| Crystal | Case | Method | Remark | Result |
|---|---|---|---|---|
| gaseous As(OEt)3 | name: triethoxyarsine | B2GP-PLYP-D3(BJ)//ωB97X-D3(BJ) | not checked against measurements; the ion is at best metastable | adiabatic electron affinity -0.31 eV; anion vertical detachment energy 1.77 eV |
| gaseous SiH3SiHCl | - | ωB97M-V//ωB97X-D3(BJ) | not checked against measurements | adiabatic electron affinity 2.22 eV |
| gaseous Hf(OMe)4 | name: tetramethoxohafnium | B2GP-PLYP-D3(BJ)//ωB97X-D3(BJ) | not checked against measurements; the ion is at best metastable | adiabatic electron affinity -0.82 eV; anion vertical detachment energy 1.02 eV |
| gaseous Al(CH2Ph)Cl2 | name: (benzyl)dichloroaluminium | ωB97M-V//ωB97X-D3(BJ) | not checked against measurements | adiabatic electron affinity 0.94 eV; anion vertical detachment energy 2.06 eV |